rev-vdW-DF2//r²SCAN+rVV10 run on (100) surface of HfF4 with one extra HfF4 unit, ligand transfer F* + HCl → Cl* + HF, which hands Cl to the added Hf atom (originally bonded to 6 F), 1.52 nm² supercell (remark: not checked against measurements) finished: energy of the most strongly bound state found (relative to the separated reactants) = -0.57 eV, reaction energy (from the most strongly bound state found to the separated products) = 0.85 eV
HSE06-D3(BJ)//r²SCAN+rVV10 run on α-AlF3(01-12) at its fivefold site, ligand transfer F* + AlCl(CH3)2 → Cl* + AlF(CH3)2, which hands Cl to a top Al atom (originally bonded to 5 F; already with 1 Cl in place of as many F), 1.92 nm² cell (remark: not checked against measurements) finished: energy of the most strongly bound state found (relative to the separated reactants) = -2.62 eV
r²SCAN+rVV10 run on LaF3 (0001), ligand transfer F* + SiF2Cl2 → Cl* + SiF3Cl, which hands Cl to a top La atom (originally bonded to 9 F), 1.33 nm² supercell (remark: not checked against measurements) finished: energy of the most strongly bound state found (relative to the separated reactants) = -1.57 eV